Computed values

crystal & case & method & remark & result \\
\hline
bilayer of GaSe-type Ga2SSe (S-Ga-Ga-Se from the bottom) on GaS sliding from AbbA BccB to AbbA CaaC stacking & anion positions in capital letters, lowest plane first, strained to remove the lattice mismatch & LDA & not checked against measurements & peak interlayer shear stress (out of AbbA BccB stacking) 327 MPa \\
an antiparallel bilayer of H-WTe2 on GaS sliding from AbbA BaB to AbbA CbC stacking & sites lettered from the bottom, anions in capitals, strained to a common lattice & r2SCAN+rVV10 & not checked against measurements; the shear stress is rough & peak interlayer shear stress (out of AbbA BaB stacking) 413 MPa \\
bilayer of GaSe-type Ga2SSe (Se-Ga-Ga-S from the bottom) on ZrS2 sliding from AbC AccA to AbC BaaB stacking & anion positions in capital letters, lowest plane first, strained to remove the lattice mismatch & LDA & not checked against measurements & peak interlayer shear stress out of AbC AccA stacking 439 MPa \\